Simulation summary

r²SCAN + harmonic transition-state theory predicts that a Ga dangling bond with two As and one O back-bond near the Al2O3/cation-terminated In0.5Ga0.5As(001) interface (0.5 Å into the In0.5Ga0.5As from interface 1, the upper cation-terminated (001) face of In0.5Ga0.5As against Al2O3, total charge 0, reaction: Ga-H + H′2 → Ga-H′ + HH′) (remark: one path at one site in one model; only H's modes are counted; no tunnelling; not checked against measurements) has a H/D KIE for the forward step at 125 °C of 1.7, a H/D KIE for the forward step at 400 °C of 1.6, a reverse H/D kinetic isotope effect at 125 °C of 1.7 and a reverse H/D kinetic isotope effect at 400 °C of 1.6.